Computed values

Q: What does r²SCAN give for Mn4RhS8 [R3m, No. 160]?
A: The cell volume per atom is 18.8 A^3/atom.

Task: estimate the r²SCAN result for the (01-12) surface of Fe6ZnInN2 [R-3m, No. 166].
Answer: specific surface energy 1.27 J/m2

Task: estimate the r²SCAN result for the (11-23) surface of Na2Sb4O11 [R-3c, No. 167] (remark: may be polar).
Answer: specific surface energy 1.27 J/m2

Task: estimate the r2SCAN+rVV10 result for ordered Mg0.5Cd0.5Te0.5S0.5 [R3m, No. 160].
Answer: bulk modulus B 47 GPa

Q: What does r²SCAN give for the (100) surface of chalcopyrite NaPN2?
A: The specific surface energy is 1.76 J/m2.

Task: estimate the r2SCAN+U+rVV10 result for ZnFe2Cl8 [C2/m].
Answer: calculated density 3.11 g/cm^3 and energy relative to competing phases 48 meV per atom

Q: What does HSE06+D3 give for RhPBr2 [P3m1, No. 156]?
A: The magnetization M is 0.00 Bohr magnetons per atom.

Q: What does r2SCAN+rVV10 give for Y3Bi2Te [P-3m1]?
A: The cell volume per atom is 30.5 A^3/atom.

Task: estimate the r²SCAN result for Co5Ir [P-62m, No. 189].
Answer: bulk modulus B 245 GPa

Q: What does PBE0 give for magnesium hafnate [R-3, No. 148]?
A: The calculated direct band gap is 7.54 eV, the calculated band-gap energy (incl. SOC) is 7.51 eV, the calculated density is 7.25 g/cm^3 and the energy relative to competing phases is 56 meV per atom.

Task: estimate the r²SCAN result for the (010) surface of Th3Si2S [Immm, No. 71].
Answer: E_vac − EF 3.20 eV

Task: estimate the r2SCAN+rVV10 with the gap of G₀W₀@r2SCAN, with independent particles result for Cd4BeTe5 [I-4, No. 82] (gap: G0W0).
Answer: maximum principal long-wavelength index of refraction 2.64 and Wemple–DiDomenico oscillator energy 5.0 eV